DFT results

Task: estimate the GW (G0W0 from PBE) result for AsCaIMg (Pmm2, no. 25).
Answer: theoretical E_gap 1.96 eV

Q: What does DFT-r2SCAN give for a two-dimensional (2D) nanosheet of ordered GeSe0.5Te0.5 (+1% biaxial strain in its plane)?
A: The E_vac − E_CBM is 3.61 eV.